At the r2SCAN level, CuGeBO4 (space group I-4) shows an energy of formation of -1.70 eV/atom.
According to HSE06, BiGaO3 (space group R3c) has an energy of formation of -1.48 eV/atom.
According to r²SCAN+rVV10, β-thallium tellurite has an energy of formation of -1.00 eV/atom.
According to r2SCAN, YRh5 (space group P6/mmm) has an energy of formation of -0.33 eV/atom.
At the r2SCAN level, cesium magnesium iodide (space group P63/mmc) shows an energy of formation of -1.48 eV/atom.
According to PBEsol, NbSi (space group Cmcm) has an energy of formation of -0.64 eV/atom.
At the r2SCAN level, L12 ScPd3 (space group Pm-3m) shows an energy of formation of -0.87 eV/atom.
At the HSE06 level, RbAsSe2 (space group C2/m) shows an energy of formation of -0.62 eV/atom.